1. zircon-type scandium orthophosphate, Cl incorporated on the O sublattice: HSE06 transition level above valence band (+1/-1) 4.47 eV, transition level below conduction band (+1/-1) 2.23 eV
2. antiferrodistortive STO, Al incorporated on the Ti sublattice complexed with the Sr vacancy: r²SCAN (remark: sensitive to the host's soft mode; the perfect host can distort, which the reference lacks; the host may rearrange around Al_Ti–v_Sr(0)) transition level above valence band (0/-3) -0.02 eV
3. Zr2Pt2GaSb (I-42d), N on Sb's site: HSE06 transition level above valence band (0/-1) 0.79 eV, transition level below conduction band (0/-1) 0.61 eV, transition level above valence band (-1/-2) 1.10 eV, transition level below conduction band (-1/-2) 0.30 eV, transition level above valence band (-2/-3) 1.21 eV, transition level below conduction band (-2/-3) 0.19 eV
4. InGaZnO4 (P2/m), W on In's site next to a vacancy of In, an ordered alloy: PBE0 transition level above valence band (+2/+1) 0.68 eV, transition level above valence band (+1/0) 1.22 eV, transition level above valence band (0/-1) 3.29 eV
5. HZO (#7), La incorporated on the Zr sublattice, an ordered alloy: r²SCAN (remark: the host may rearrange around La_Zr(+1); the host may rearrange around La_Zr(+2)) transition level above valence band (+2/+1) -0.13 eV
6. arsenopyrite-type RhP2 (P21/c), O on P's site, site 4e at 0.34 0.62 0.13: r2SCAN with HSE06 band edges (remark: further charges may be stable) transition level above valence band (+1/0) 0.53 eV, transition level below conduction band (+1/0) 0.29 eV
7. chalcopyrite ZnGeP2 (I-42d), P on Ge's site: r2SCAN with HSE06 band edges transition level above valence band (+1/0) 1.50 eV, transition level below conduction band (+1/0) 0.39 eV, transition level above valence band (0/-1) 1.69 eV, transition level below conduction band (0/-1) 0.20 eV
8. Sr2CaWO6 (P21/c), Li on Sr's site: HSE06 (remark: further charges may be stable) transition level above valence band (+1/-1) 1.10 eV, transition level below conduction band (+1/-1) 3.53 eV
9. HgCd3S4 (mercury cadmium sulfide) (#215), Cr incorporated on the Cd sublattice: HSE06 transition level above valence band (+2/+1) 0.04 eV, transition level below conduction band (+2/+1) 1.62 eV, transition level above valence band (+1/0) 0.77 eV, transition level below conduction band (+1/0) 0.89 eV
10. half-Heusler PtSbTb, C incorporated on the Sb sublattice: r2SCAN with HSE06 band edges (remark: 4f levels left out) transition level above valence band (0/-1) 0.01 eV, transition level below conduction band (0/-1) 0.80 eV
11. alpha-aluminum oxide (#167), N incorporated on the O sublattice complexed with Si incorporated on the Al sublattice: PBE0 (remark: N_O–Si_Al(+4) may not be converged) transition level above valence band (+4/+3) 0.89 eV
12. wurtzite aluminum nitride, Zr incorporated on the Al sublattice complexed with H in an interstitial position: HSE06 (remark: at or just beyond a band edge in HSE06) transition level above valence band (-1/-2) 5.84 eV, transition level below conduction band (-1/-2) -0.24 eV